Q: What does r2SCAN meta-GGA give for Au<sub>2</sub>N<sub>3</sub>Ti<sub>4</sub>(0001) surface (space group No. 164) (remark: on (0001), next to Au)?
A: The barrier to splitting gaseous H2O in r2SCAN is 1.49 eV, the barrier to splitting adsorbed H2O in r2SCAN is 1.76 eV, the transition-state energy for splitting H2O in r2SCAN is 1.49 eV and the energy of H2O's fragments side by side in r2SCAN is 1.13 eV.

Task: estimate the r2SCAN meta-GGA result for the (111) surface of Ni3PtN (space group Pm-3m) (remark: on (111), with the saddle 0.03 eV below the gas).
Answer: barrier to splitting gaseous H2O in r2SCAN 0.00 eV

Task: estimate the r2SCAN meta-GGA result for Au<sub>4</sub>C<sub>6</sub>Zr<sub>9</sub>(0001) surface (space group No. 166) (remark: on (0001), next to Au).
Answer: barrier to splitting gaseous H2O in r2SCAN 1.23 eV, barrier to splitting adsorbed H2O in r2SCAN 1.49 eV and transition-state energy for splitting H2O in r2SCAN 1.23 eV

Q: What does r2SCAN meta-GGA give for AuBiNb<sub>6</sub>(0 1 0) surface (space group No. 63) (remark: on (010), next to Au)?
A: The barrier to splitting gaseous H2O in r2SCAN is 1.71 eV, the barrier to splitting adsorbed H2O in r2SCAN is 1.91 eV and the transition-state energy for splitting H2O in r2SCAN is 1.71 eV.

Task: estimate the r2SCAN meta-GGA result for Ga<sub>2</sub>NiPt<sub>4</sub>(1 1 0) surface (space group No. 72) (remark: on (110), O next to Ga, H to Pt).
Answer: barrier to splitting gaseous H2O in r2SCAN 0.15 eV, barrier to splitting adsorbed H2O in r2SCAN 0.64 eV and transition-state energy for splitting H2O in r2SCAN 0.15 eV

Task: estimate the r2SCAN meta-GGA result for Ge<sub>8</sub>Ni<sub>8</sub>Y<sub>3</sub>(1 1 8) surface (space group No. 139) (remark: on (118), with the saddle 0.49 eV below the gas).
Answer: barrier to splitting gaseous H2O in r2SCAN 0.00 eV

Task: estimate the r2SCAN meta-GGA result for CrIr<sub>3</sub>(0001) surface (space group No. 194) (remark: on the second side of (0001), with the saddle 0.05 eV below the gas).
Answer: barrier to splitting gaseous H2O in r2SCAN 0.00 eV

Q: What does r2SCAN meta-GGA give for Pd<sub>5</sub>Tl(0 0 1) surface (space group No. 25) (remark: on the Pd5Tl side of (001), next to Pd)?
A: The barrier to splitting gaseous H2O in r2SCAN is 0.28 eV, the barrier to splitting adsorbed H2O in r2SCAN is 0.72 eV, the transition-state energy for splitting H2O in r2SCAN is 0.28 eV and the energy of H2O's fragments side by side in r2SCAN is -0.37 eV.

Q: What does r2SCAN meta-GGA give for the (114) surface of CaCo2Pt10Sn3 (space group P4/mmm) (remark: on (114), with the saddle 0.26 eV below the gas)?
A: The barrier to splitting gaseous H2O in r2SCAN is 0.00 eV.

Task: estimate the r2SCAN meta-GGA result for Au<sub>2</sub>Hf<sub>3</sub>Os<sub>2</sub>(0 0 1) surface (space group No. 139) (remark: on (001), O next to Hf, H to Au and Hf).
Answer: barrier to splitting gaseous H2O in r2SCAN 1.01 eV, barrier to splitting adsorbed H2O in r2SCAN 1.23 eV, transition-state energy for splitting H2O in r2SCAN 1.01 eV and energy of H2O's fragments side by side in r2SCAN -0.20 eV

Q: What does r2SCAN meta-GGA give for the (0001) face of niobium indium carbide (Nb<sub>2</sub>InC) (space group No. 166) (remark: on (0001), next to In)?
A: The barrier to splitting gaseous H2O in r2SCAN is 0.56 eV, the barrier to splitting adsorbed H2O in r2SCAN is 0.86 eV, the transition-state energy for splitting H2O in r2SCAN is 0.56 eV and the energy of H2O's fragments side by side in r2SCAN is -0.27 eV.

Task: estimate the r2SCAN meta-GGA result for AgCuNa<sub>2</sub>Pt<sub>2</sub>(1 0 -1) surface (space group No. 12) (remark: on (10−1), with the saddle 0.19 eV below the gas).
Answer: barrier to splitting gaseous H2O in r2SCAN 0.00 eV

Task: estimate the r2SCAN meta-GGA result for C<sub>2</sub>HfNb(0 0 1) surface (space group No. 129) (remark: on (001), with the saddle 0.01 eV below the gas).
Answer: barrier to splitting gaseous H2O in r2SCAN 0.00 eV

Q: What does r2SCAN meta-GGA give for Ag<sub>3</sub>Al<sub>4</sub>C<sub>2</sub>Ta<sub>4</sub>(0 0 1) surface (space group No. 6) (remark: on the AgAl side of (001), with the saddle 0.01 eV below the gas)?
A: The barrier to splitting gaseous H2O in r2SCAN is 0.00 eV.

Task: estimate the r2SCAN meta-GGA result for the (0001) surface of Li6Nb7O14 (space group P63/m) (remark: on (0001), with the saddle 0.81 eV below the gas).
Answer: barrier to splitting gaseous H2O in r2SCAN 0.00 eV

Task: estimate the r2SCAN meta-GGA result for the (191) surface of Pt8Al (space group Cmmm) (remark: on (191), with the saddle 0.32 eV below the gas).
Answer: barrier to splitting gaseous H2O in r2SCAN 0.00 eV

Task: estimate the r2SCAN meta-GGA result for AuPdTa<sub>2</sub>W<sub>4</sub>(0 0 1) surface (space group No. 51) (remark: on (001), O next to Au and Pd, H to Au).
Answer: barrier to splitting gaseous H2O in r2SCAN 0.82 eV, barrier to splitting adsorbed H2O in r2SCAN 1.23 eV and transition-state energy for splitting H2O in r2SCAN 0.82 eV

Task: estimate the r2SCAN meta-GGA result for C<sub>2</sub>Hf<sub>6</sub>N<sub>5</sub>(0 0 1) surface (space group No. 12) (remark: on (001), O next to Hf, H to Hf and N).
Answer: barrier to splitting gaseous H2O in r2SCAN 0.23 eV, barrier to splitting adsorbed H2O in r2SCAN 0.56 eV and transition-state energy for splitting H2O in r2SCAN 0.23 eV

Task: estimate the r2SCAN meta-GGA result for the (112) surface of TaW2Pd (space group P42/mmc) (remark: on (112), with the saddle 0.84 eV below the gas).
Answer: barrier to splitting gaseous H2O in r2SCAN 0.00 eV